DFT results

According to optB88-vdW, a neutral vacant aluminum site in Sr3TiAl2O9 (P-3m1) (simulation box of 45 atoms) has a DOS within ~0.4 eV of E_F of 0.720 states/eV per atom. According to LDA, Y2GaSnGe (P21/m) has a DOS within ~0.4 eV of E_F of 0.532 states/eV per atom. At the r2SCAN+rVV10 level, Mo3ReS5Se3 (Cm) shows a DOS within ~0.4 eV of E_F of 0.246 states/eV per atom. At the HSE level, a neutral vacant selenium site (3-fold site) in Co5Se8 (I-4m2) (simulation box of 26 atoms) shows a DOS within ~0.4 eV of E_F of 0.272 states/eV per atom. According to GGA-PBEsol, an oxygen dopant on a nitrogen site (next to 5 Ti and 1 Zr) in ZrTi2Nb2N5 (I4mm) (substituted fraction x = 1/25) has a DOS within ~0.4 eV of E_F of 0.421 states/eV per atom. According to rev-vdW-DF2, a neutral Sn vacancy (site 2 of 4) in In3Sn5 (Pmmm) (32-atom cell) has a DOS within ~0.4 eV of E_F of 0.532 states/eV per atom. At the GGA-PBEsol level, a neutral Pt-on-Ga antisite in Rh6PtGa (C2/m) (32-atom cell) shows a DOS within ~0.4 eV of E_F of 1.260 states/eV per atom. At the r²SCAN level, Ca3Pt8In (Cm) shows a DOS within ~0.4 eV of E_F of 0.430 states/eV per atom. At the HISS level, Sc3AlN2 (P63/mmc) shows a DOS within ~0.4 eV of E_F of 0.254 states/eV per atom. According to r2SCAN+D3(BJ), Sc2Pt3Al (R-3m) has a DOS within ~0.4 eV of E_F of 0.492 states/eV per atom. At the GGA-PBEsol level, a selenium dopant on an oxygen site in rutile RuO2 (substituted fraction x = 1/16) shows a DOS within ~0.4 eV of E_F of 0.634 states/eV per atom. At the r²SCAN level, SrAg4Zn (P-6m2) shows a DOS within ~0.4 eV of E_F of 0.359 states/eV per atom, an isotropic shear modulus μ (Hill approximation) of 25.40 GPa, a Hill Young's modulus E_H of 67.91 GPa, a stiffness matrix element C11 of 100.1 GPa, a stiffness matrix element C12 of 43.78 GPa and a stiffness matrix element C13 of 56.31 GPa. According to HSE, Pb substituting for Ti (next to 10 Pd and 4 Ti) in Ti3Pd5 (P4/mmm) (1 in 12) has a DOS within ~0.4 eV of E_F of 0.514 states/eV per atom. According to mBEEF, a neutral vanadium antisite on the ruthenium site (14-fold site) in V2MoRu3 (P4/mmm) (simulation box of 24 atoms) has a DOS within ~0.4 eV of E_F of 0.796 states/eV per atom. According to mBEEF, a barium dopant on a lanthanum site in MgLaYAl (F-43m) (substituted fraction x = 1/8) has a DOS within ~0.4 eV of E_F of 0.593 states/eV per atom. At the HSE level, a neutral Te vacancy (site 3 of 3) in Cu2GeTe3 (Fdd2) (24-atom cell) shows a DOS within ~0.4 eV of E_F of 0.284 states/eV per atom.